Computed values

Formula; Space group; Case; Functional; Remark; Result
Y8SiAs4S3; R-3m; neutral antisite sulfur on the arsenic sublattice (SAs) (site 1 of 2), 32-atom simulation cell, with respect to the elemental phases; PBEsol; -; ΔEf -1.10 eV
AlIn5Sb6; P-4m2; neutral antimony vacancy defect (VSb) (site 3 of 3), 24-atom simulation cell, with respect to the elemental phases; PET-OMAD-S (machine-learned potential); -; ΔEf 2.20 eV
SrIn5; P6/mmm; (10-10) surface, 9.0 Å film; HSE06; -; theoretical E_gap 0.00 eV
AlCd2LiSe4; I-4; neutral aluminum vacancy defect (VAl), 40-atom host supercell; PBEsol; -; "mean outward NN displacement Δr around the defect -0.330 Å; largest host-atom relaxation distance 1.284 Å"
Sr3RuC4; C2/m; (010) surface, 9.4 Å film; r2SCAN+SOC; -; electron work function 3.39 eV
PdSe2 (palladium diselenide); -; (11-20)-cut slab, about 8 Å thick, with tin in place of the outermost palladium; PBEsol; doubtful; electron work function 4.31 eV
AgLaMgCa; P4mm; cadmium at the magnesium position (CdMg), substituted fraction x = 1/8; r²SCAN; -; near-Fermi-level density of states (DOS, window half-width ≈ 0.4 eV) 0.805 states/eV per atom
YHOSe; P21/m; (010) surface, 17.8 Å film; TASK; -; ionization energy 4.89 eV
ScMo2Al4; I4/mmm; (101) surface, 8.2 Å film; SG4; -; near-Fermi-level density of states (DOS, window half-width ≈ 0.2 eV) 0.635 states/eV per atom
SnPbSSe; Pm; -; rVV10; -; "harmonic average of the effective mass of holes over crystal directions 0.408 mₑ; Hill-averaged shear modulus GH 15.09 GPa; modulus of elasticity (Hill average) 39.06 GPa; Poisson's ratio (Voigt–Reuss–Hill average) 0.294"
LuLa7Si8O28; P1; -; r²SCAN; doubtful: two programs disagree under PBEsol; theoretical E_gap 4.91 eV
SnSr2S3; C2/c; -; r²SCAN; -; theoretical Eg^dir 2.360 eV